DFT results

Within PBE, Cd2SSe (space group Cm) is found to have an electron effective mass of 0.09 m_e.
Within PBEsol, Ga3AlP4 (space group Pmm2) (remark: doubtful) is found to have an electron effective mass of 0.31 m_e.
Within PBE+D3(BJ), ordered Hf0.75Zr0.25S1.25Se0.75 (space group Pm) (ε_[100] = +1.5%, uniaxial) (remark: doubtful) is found to have an electron effective mass of 0.48 m_e.
Within PBE, ordered Hf0.25Zr0.5Ti0.25O2 (space group P2) is found to have an electron effective mass of 0.84 m_e.
Within r²SCAN, an ultrathin sheet of ordered InCl0.5Br0.5 is found to have an electron effective mass of 0.38 m_e.
ordered CuAl0.5Ga0.5O2 (space group P-31m) was studied in revPBE, where its electron effective mass equals 0.56 m_e.
An ultrathin sheet of Zr3Cl4F2 (uniaxial ΔL/L_0 = +1.5% along the in-plane direction orthogonal to a shortest lattice vector) was studied in AM05 (remark: doubtful), where its electron effective mass equals 1.21 m_e.
Within PBEsol, CaMg2AsBi (space group P3m1) is found to have an electron effective mass of 0.08 m_e.